Simulation summary

HSE06 predicts that neutral Al on the Ga site (AlGa) in rhombohedral AlCaGa2Pd4 (R-3m) (32-atom simulation cell) has a near-Fermi-level density of states (DOS, window half-width ≈ 0.4 eV) of 0.248 states/eV per atom.
WC gives substitutional P on the O site (PO) (site 1 of 4) in orthorhombic ordered Mg0.875Zn0.125O (Pmmm) (site fraction 1/16) (remark: doubtful) a net spin magnetisation per cell of 0.500 Bohr magnetons and a maximum local spin moment of 0.254 Bohr magnetons.
PBEsol predicts that the (101) face of tetragonal BPt2Rh4Sc2 (I4/mmm) (4.6 Å thick film) has a computed bandgap of 0.00 eV.
HSE06 predicts that the (100) face of monoclinic AsB5P2Sb2 (C2) (11.5 Å thick film) has a computed bandgap of 0.84 eV.